First-principles data

Calculations on Cs2Ce2HfSe6 (C2/m) with r2SCAN+rVV10 yield a formation energy of -1.88 eV per atom. Calculations on Cs2ZnBr4 (cesium tetrabromozincate) (Pnma) with r2SCAN+rVV10 yield an elastic constant (C44) of 5.2 GPa, an elastic constant (C55) of 6.0 GPa and an elastic constant (C66) of 6.4 GPa. Calculations on Ca3Ga3N5 (P-1) with HSE yield a computed least direct gap of 2.92 eV and a computed band gap with spin-orbit coupling of 2.92 eV. With r2SCAN with spin–orbit coupling, we obtain for Cu2O (cuprous oxide) (I41/amd) a valence spin splitting of 0.00 meV, a valence spin splitting coefficient α of 0.00 eV Å, a conduction spin splitting of 0.00 meV and a conduction spin splitting coefficient α of 0.00 eV Å. With r²SCAN, we obtain for K2MoAs2O9 (P21/c) a distance to the next valence band of 0.00 eV. With r²SCAN, we obtain for Ag2AlGeS4 (I-4) a nearest neighbours (Al–S) of 2.26 Å, a nearest neighbours (Ge–S) of 2.42 Å and a nearest neighbours (Ag–S) of 2.55 Å. With r²SCAN, we obtain for YScO2 (R-3m) a states at the Fermi level per eV per atom of its element (Y 4d) of 0.097, a states at the Fermi level per eV per atom of its element (Sc 3d) of 0.43 and a states at the Fermi level per eV per atom of its element (O 2p) of 0.013. Calculations on Na2MnGeCl6 (R3) with r2SCAN+U yield a nearest neighbours (Mn–Cl) of 2.48 Å, a nearest neighbours (Ge–Cl) of 2.57 Å and a nearest neighbours (Na–Cl) of 2.73 Å. Calculations on Gd2Si2O7 (gadolinium pyrosilicate) (P21/c) with r2SCAN shifted to the HSE06 gap yield an onset of direct absorption at 1 per μm of 6.70 eV, a computed onset above band gap of 0.21 eV, an onset of direct absorption at 10 per μm of 6.92 eV, a direct absorption at 589 nm of 0.00 per μm and an efficiency of an ideal solar cell 0.5 μm thick by direct absorption of 0.0 %. Calculations on Sc5RhPt2 (Pbam) with r²SCAN yield an absorption of a small sphere in water (400 to 700 nm) of 17 μm²/μm³ and an absorption of a small sphere in water (700 to 1350 nm) of 5.6 μm²/μm³. With r²SCAN, we obtain for La4Pd12Al (Im-3m) a reflectance (450 nm) of 48 %, a reflectance (550 nm) of 48 %, a reflectance (633 nm) of 44 % and a reflectance (650 nm) of 44 %. With r2SCAN+rVV10, we obtain for C8H20F6N4O6PRh2 (P-1) an electron density of states mass of 10 m_e, an effective density of conduction states at 300 K of 8.1e+20 per cm³, a distance to the next conduction band of its spin of 2.06 eV, a distance to the conduction bottom of the other spin of 1.88 eV, a hole mass of 19 m_e and a hole density of states mass of 12 m_e. Calculations on CaMg11Zn (C2/m) with r²SCAN yield an electrons per atom (filled shells, Zn 3d) of 10 and a band centre from the Fermi level (filled shells, Zn 3d) of -7.46 eV. Calculations on Sr2NpSe4 (Pbam) with r2SCAN+rVV10 yield an energy above hull of 20 meV/atom, a cohesive energy of 4.85 eV/atom, a density of 5.79 g/cm³ and a formation energy with spin-orbit coupling of -2.043 eV/atom. With HSE, we obtain for CeInSiS4 (P-1) a computed band gap of 2.72 eV. Calculations on C16H10BrF3N2O (P-1) with r2SCAN+rVV10 yield a mean Bader charge (C) of 0.31 e, a mean Bader charge (H) of 0.09 e, a mean Bader charge (O) of -1.20 e, a mean Bader charge (N) of -1.26 e, a mean Bader charge (Br) of -0.06 e and a mean Bader charge (F) of -0.68 e. Calculations on Nb2Cr3Si (P63/mmc) with r²SCAN yield an absorption of a small sphere in water (400 to 700 nm) of 9.6 μm²/μm³ and an absorption of a small sphere in water (700 to 1350 nm) of 2.8 μm²/μm³. With r²SCAN, we obtain for CuTi4Se8 (F-43m) a mean field temperature of 41 K, a Curie Weiss temperature of 41 K and a magnon bandwidth of 205 meV. With r2SCAN+rVV10 shifted to the HSE06 gap, we obtain for UC10O2N2H10Cl4 (P-1) a refractive index at 589 nm (at 52° from a) of 1.69, a refractive index at 589 nm (at 48° from a) of 1.94 and a refractive index at 589 nm (at 32° from c) of 2.03. Calculations on SrLa4Sb5 (Immm) with r2SCAN+rVV10 yield a colour CIELAB (L*) of 61, a colour CIELAB (a*) of 4, a colour CIELAB (b*) of -6 and a colour CIELAB (C*) of 7. Calculations on Sr2Ag3Ga5 (P-4m2) with r²SCAN yield a unscreened plasma energy of free electrons of 5.31 eV, a least unscreened plasma energy over polarisations of 3.35 eV, a lowest plasmon of 11.32 eV, a plasmonic quality −ε1/ε2 at 633 nm of 0.51, a sunlight absorbed by an opaque piece of 33 % and a daylight through a 10 nm film of 27 %. With r²SCAN, we obtain for CaPdPtAl2 (P4/nmm) a field gradient Vzz (Ca) of 1.24 ×10²¹ V/m², a field gradient's asymmetry (Ca) of 0.00, a quadrupole coupling size (Ca) of 1.23 MHz, a highest NQR line (Ca) of 0.263 MHz, a field gradient Vzz (Pd) of 7.64 ×10²¹ V/m² and a field gradient's asymmetry (Pd) of 0.00. With r²SCAN, we obtain for CaY2Au4In (R-3m) a reflectance (450 nm) of 51 %, a reflectance (550 nm) of 59 %, a reflectance (633 nm) of 62 % and a reflectance (650 nm) of 63 %. With r2SCAN+U, we obtain for CaCuF4 (Pnc2) a mean Bader basin volume (Ca) of 11.4 Å³, a mean Bader basin volume (Cu) of 9.4 Å³ and a mean Bader basin volume (F) of 13.5 Å³.